crystal & space group & system & theory & remark & calculated smallest direct gap [eV] & measured \\
\hline
chalcopyrite ZnGeAs2 & I-42d & +1.2% biaxial strain in the (001) plane & TASK & - & 0.946 & unstrained ZnGeAs2 (I-42d): band gap = 1.16 eV (thermal gap, extrapolated to 0 K, conductivity) \\
MgAg2SnSe4 & I-4 & - & GW (G₀W₀@r2SCAN) & - & 1.311 & - \\
4H-ZnS & P6$_{3}$mc & shear strain of +2.25% between the [1$\bar{1}$00] and [11$\bar{2}$0] directions & optB88-vdW & - & 1.939 & unstrained ZnS (4H, P63mc): band gap = 3.85 eV \\
monoclinic InTaO$_{4}$ & - & - & HISS+SOC & - & 6.525 & - \\
ordered Ga$_{0.2}$Al$_{0.8}$N & Immm & +3% [010] uniaxial strain & vdW-DF-C09 & - & 3.556 & - \\
ordered Rb$_{0.5}$Cs$_{0.5}$ScSe$_{2}$ & P$\bar{6}$m2 & - & mTASK & - & 3.312 & - \\
CaCdSi & F-43m & on the lattice of CaMgSi & HSE12s & - & 1.254 & - \\
Sr$_{3}$Al$_{2}$As$_{3}$P & C2 & -1.2% [100] uniaxial strain & PBEsol+D3 & - & 1.213 & - \\
Mg4SeTe3 & I-42m & +0.8% biaxial strain in the (001) plane & evGW@r2SCAN & - & 3.962 & - \\
GaAl$_{2}$N$_{2}$P & Cm & +1.2% equibiaxial strain in (100) & DFT (LDA) & - & 0.214 & - \\
Mg$_{2}$Ge$_{2}$PBi$_{3}$ & C2 & shear strain of +6.75% between the [001] and [010] directions & M11 & - & 3.780 & - \\
YIn$_{4}$As$_{5}$ & I$\bar{4}$m2 & - & DFT (LDA) & doubtful: the gap is so narrow that the bands may be crossed or inverted & 0.219 & - \\